DFT results

According to r2SCAN, H interstitial near the m-HfO2(001)/a-SiO2 interface (on the a-SiO2 side, 3.2 Å from interface 2, bonds: 1 O at charge +1, 1 Si at charge -1) (remark: one site in one model; its depth differs with its charge; the same calculation in HSE06 missed its lab check) has a (+1/-1) charge transition level above the VBM of monoclinic HfO2 of 3.83 eV.